Simulation summary

At the LDA level, Sn2Sb2Te3Se2 (space group Cm) shows an E_form of -0.2 eV per atom. According to HSE06, CsKFeGeTe4 (space group I222) has an average electron effective mass of 0.52 mₑ.